{"compound": "CaYCu2Ge2", "space_group": "P-3m1", "system": "neutral Cu vacancy, 24-atom cell", "method": "DFT (r2SCAN)", "mean outward shift of the defect site's first shell of neighbours [Å]": 0.059, "largest shift of a host atom [Å]": 0.060}
{"compound": "AuCu5Sn4", "space_group": "P1", "system": "neutral Sn vacancy (site 2 of 4), 30-atom cell", "method": "DFT (r2SCAN)", "mean outward shift of the defect site's first shell of neighbours [Å]": -0.385, "largest shift of a host atom [Å]": 1.317}
{"compound": "TaPd9Zn2", "space_group": "P4/mmm", "system": "neutral Zn vacancy, 48-atom cell", "method": "DFT (r2SCAN)", "mean outward shift of the defect site's first shell of neighbours [Å]": -0.001, "largest shift of a host atom [Å]": 0.033}
{"compound": "NbWRuCo5", "space_group": "Pmm2", "system": "neutral Co vacancy (site 2 of 5), 32-atom cell", "method": "DFT (r2SCAN)", "mean outward shift of the defect site's first shell of neighbours [Å]": -0.005, "largest shift of a host atom [Å]": 0.089}
{"compound": "Mg3Hf2TaN6", "space_group": "C2/m", "system": "neutral Mg-on-Hf antisite, 36-atom cell", "method": "DFT (r2SCAN)", "mean outward shift of the defect site's first shell of neighbours [Å]": 0.036, "largest shift of a host atom [Å]": 0.072}
{"compound": "ordered Ga0.5Al0.5As0.25Sb0.75", "space_group": "P1", "system": "neutral Al vacancy (next to 2 As and 2 Sb), 32-atom cell", "method": "DFT (r2SCAN)", "mean outward shift of the defect site's first shell of neighbours [Å]": -0.173, "largest shift of a host atom [Å]": 0.322}
{"compound": "ordered CaSn0.5Ge0.5Te2", "space_group": "P2/m", "system": "neutral Ca vacancy (site 2 of 2), 32-atom cell", "method": "DFT (r2SCAN)", "mean outward shift of the defect site's first shell of neighbours [Å]": 0.058, "largest shift of a host atom [Å]": 0.105}
{"compound": "Rh6B2Sn3Bi2", "space_group": "P-62m", "system": "neutral Bi vacancy, 26-atom cell", "method": "DFT (r2SCAN)", "mean outward shift of the defect site's first shell of neighbours [Å]": 0.073, "largest shift of a host atom [Å]": 0.102}
{"compound": "FeOBr", "space_group": "P2/c", "system": "neutral O vacancy, 24-atom cell", "method": "rVV10", "mean outward shift of the defect site's first shell of neighbours [Å]": 0.054, "largest shift of a host atom [Å]": 0.255}
{"compound": "Sc2GaAlN4", "space_group": "Pm", "system": "neutral Al-on-Sc antisite (site 1 of 2), 32-atom cell", "method": "DFT (r2SCAN)", "mean outward shift of the defect site's first shell of neighbours [Å]": -0.152, "largest shift of a host atom [Å]": 0.188}
{"compound": "Ba2TiSe4", "space_group": "P21/m", "system": "neutral Se vacancy (site 2 of 3), 28-atom cell", "method": "DFT (r2SCAN)", "mean outward shift of the defect site's first shell of neighbours [Å]": -0.037, "largest shift of a host atom [Å]": 0.361}
{"compound": "ordered InP0.125As0.375Sb0.5", "space_group": "Pm", "system": "neutral As-on-Sb antisite (site 4 of 4), 32-atom cell", "method": "DFT (r2SCAN)", "mean outward shift of the defect site's first shell of neighbours [Å]": -0.139, "largest shift of a host atom [Å]": 0.165}
{"compound": "BaCa2Ti2H14", "space_group": "I4/mmm", "system": "neutral Ti vacancy, 38-atom cell", "method": "hybrid DFT (HSE06)", "mean outward shift of the defect site's first shell of neighbours [Å]": -0.146, "largest shift of a host atom [Å]": 1.864}
{"compound": "ordered In0.25Al0.75P0.5Sb0.5", "space_group": "P3m1", "system": "neutral In-on-P antisite (next to 3 Al and 1 In), 32-atom cell", "method": "DFT (r2SCAN)", "mean outward shift of the defect site's first shell of neighbours [Å]": 0.184, "largest shift of a host atom [Å]": 0.232}
{"compound": "Sr2CaSbBr3", "space_group": "P4/mmm", "system": "neutral Sr-on-Ca antisite, 28-atom cell", "method": "DFT (r2SCAN)", "mean outward shift of the defect site's first shell of neighbours [Å]": 0.064, "largest shift of a host atom [Å]": 0.072}
{"compound": "Ga4NAs3", "space_group": "Amm2", "system": "neutral As vacancy (site 2 of 2), 32-atom cell", "method": "DFT (r2SCAN)", "mean outward shift of the defect site's first shell of neighbours [Å]": -0.267, "largest shift of a host atom [Å]": 0.539}
{"compound": "ordered MnP0.5As0.5", "space_group": "Pmn21", "system": "neutral P-on-Mn antisite (site 2 of 2), 32-atom cell", "method": "DFT (PBEsol)", "mean outward shift of the defect site's first shell of neighbours [Å]": 0.035, "largest shift of a host atom [Å]": 0.417}
{"compound": "Ba2PdAu3Ga4", "space_group": "P-4m2", "system": "neutral Ga vacancy (site 1 of 3), 30-atom cell", "method": "DFT (r2SCAN)", "mean outward shift of the defect site's first shell of neighbours [Å]": 0.101, "largest shift of a host atom [Å]": 0.173}
{"compound": "AgCu9", "space_group": "Pmmm", "system": "neutral Ag vacancy, 40-atom cell", "method": "DFT (r2SCAN)", "mean outward shift of the defect site's first shell of neighbours [Å]": -0.054, "largest shift of a host atom [Å]": 0.182}
{"compound": "Ba2MnZn2As2O2", "space_group": "I4/mmm", "system": "neutral Ba-on-Mn antisite, 36-atom cell", "method": "DFT (PBEsol)", "mean outward shift of the defect site's first shell of neighbours [Å]": 0.241, "largest shift of a host atom [Å]": 0.273}
{"compound": "Sc3AgAl3Ge2", "space_group": "P31m", "system": "neutral Al vacancy, 27-atom cell", "method": "DFT (r2SCAN)", "mean outward shift of the defect site's first shell of neighbours [Å]": -0.025, "largest shift of a host atom [Å]": 0.148}
{"compound": "CaIn2PbBr6", "space_group": "R3", "system": "neutral Br vacancy (site 1 of 2), 30-atom cell", "method": "DFT (r2SCAN)", "mean outward shift of the defect site's first shell of neighbours [Å]": -0.142, "largest shift of a host atom [Å]": 0.557}
{"compound": "B4P3As", "space_group": "Amm2", "system": "neutral B vacancy (next to 1 As and 3 P), 32-atom cell", "method": "DFT (r2SCAN)", "mean outward shift of the defect site's first shell of neighbours [Å]": 0.048, "largest shift of a host atom [Å]": 0.137}
{"compound": "Ca3Mg2Ag", "space_group": "P4/mmm", "system": "neutral Mg-on-Ag antisite, 24-atom cell", "method": "DFT (r2SCAN)", "mean outward shift of the defect site's first shell of neighbours [Å]": 0.086, "largest shift of a host atom [Å]": 0.086}
{"compound": "HfRh2Al5", "space_group": "I4/mmm", "system": "neutral Hf-on-Al antisite (13-fold site), 40-atom cell", "method": "DFT (r2SCAN)", "mean outward shift of the defect site's first shell of neighbours [Å]": 0.041, "largest shift of a host atom [Å]": 0.127}
{"compound": "EuTa2O6", "space_group": "P4/mmm", "system": "neutral O vacancy (6-fold site), 36-atom cell", "method": "DFT (PBEsol)", "mean outward shift of the defect site's first shell of neighbours [Å]": 0.034, "largest shift of a host atom [Å]": 0.081}
{"compound": "MoPt4Ni3", "space_group": "C2/m", "system": "neutral Pt-on-Ni antisite (next to 4 Ni and 8 Pt), 32-atom cell", "method": "DFT (r2SCAN)", "mean outward shift of the defect site's first shell of neighbours [Å]": 0.034, "largest shift of a host atom [Å]": 0.072}
{"compound": "PbCd2STe2", "space_group": "P3m1", "system": "neutral S vacancy, 24-atom cell", "method": "DFT (r2SCAN)", "mean outward shift of the defect site's first shell of neighbours [Å]": -0.323, "largest shift of a host atom [Å]": 0.862}
{"compound": "Mg2CdSn3O6", "space_group": "Cm", "system": "neutral Mg vacancy (site 2 of 2), 48-atom cell", "method": "r2SCAN+D3(BJ)", "mean outward shift of the defect site's first shell of neighbours [Å]": 0.122, "largest shift of a host atom [Å]": 0.164}
{"compound": "La3Y2LuO9", "space_group": "P3m1", "system": "neutral Y vacancy (site 2 of 2), 45-atom cell", "method": "DFT (r2SCAN)", "mean outward shift of the defect site's first shell of neighbours [Å]": 0.291, "largest shift of a host atom [Å]": 0.803}
{"compound": "HfFe4Al", "space_group": "F-43m", "system": "neutral Hf vacancy, 24-atom cell", "method": "DFT (PBEsol)", "mean outward shift of the defect site's first shell of neighbours [Å]": -0.045, "largest shift of a host atom [Å]": 0.215}
{"compound": "NbRuNiAl", "space_group": "I-4m2", "system": "neutral Ru-on-Nb antisite, 32-atom cell", "method": "DFT (r2SCAN)", "mean outward shift of the defect site's first shell of neighbours [Å]": -0.032, "largest shift of a host atom [Å]": 0.117}